DFT results

## F3 H1 Li4 in Pm-3m, V_F× defect, 32-atom supercell
DFT-r2SCAN results
net spin moment of the cell: 1 μB
largest spin moment on one atom: 0.011 μB

## I2 S2 Zr1 in C2/m, Zr_S× defect (site 1 of 2), 30-atom supercell
rVV10 results
net spin moment of the cell: 2 μB
largest spin moment on one atom: 0.803 μB

## Pb7 Se6 Te1 in R-3m, Se_Pb× defect (site 3 of 4), 42-atom supercell
r2SCAN+rVV10 results
net spin moment of the cell: 2 μB
largest spin moment on one atom: 0.586 μB

## alpha-TeO₂ in P4₁2₁2, Mo_Te defect, Mo doping level: 25%
TASK results
net spin moment of the cell: 2.005 μB
largest spin moment on one atom: 1.767 μB

## B6 Co4 O13 in I-43m, V_B× defect, 46-atom supercell
DFT-r2SCAN results
remark: not the ground state
net spin moment of the cell: 27 μB
largest spin moment on one atom: 2.742 μB

## As1 Ba2 O6 Sc1 in Fm-3m, Sn_As defect, 1 out of 4
SCAN+rVV10 results
remark: doubtful
net spin moment of the cell: 0.325 μB
largest spin moment on one atom: 0.028 μB

## Ca3ZnO4 in Cmmm, neutral Zn vacancy, 32-atom cell
DFT-PBEsol results
remark: doubtful: the moment doesn't fit the electron count, so bands are partly filled on this k-mesh
net spin moment of the cell: 1.836 μB
largest spin moment on one atom: 0.231 μB

## ordered Ga₀.₇₅Al₀.₂₅Sb in Pm, Ni_Al defect, 1 out of 4
r2SCAN+rVV10 results
remark: doubtful: the moment doesn't fit the electron count, so bands are partly filled on this k-mesh
net spin moment of the cell: 1.37 μB
largest spin moment on one atom: 0.839 μB